B2 calcium oxide by GW (G₀W₀@r2SCAN) => calculated band gap 5.47 eV; vs measured: CaO (rocksalt, Fm-3m): band gap 6.9 eV